Compound	Space group	Case	Method	Remark	Energy difference ΔE with respect to the Cm arrangement having 48% dissimilar-atom pairs [meV per atom]
Mg3Zn4O7	Cm	Cm order with 52% unlike pairs	LAK	doubtful: it includes the strain energy of another functional's geometry	-0.641
Ga4Al3As7	Cm	Cm order with 52% unlike pairs	MACE-MPA-0 (machine-learned potential)	-	-0.237
In2Ga5As7	Cm	Cm order with 38% unlike pairs	PET-MAD-S 1.6 (machine-learned potential)	-	2.930
In2TeSe	Cm	Cm order with 41% unlike pairs	MACE-MPA-0+D3(BJ) (machine-learned potential)	-	0.589